Simulation summary

- BaCaGa2Bi2 (P2/m): PBEsol volume 30.3 Å3/atom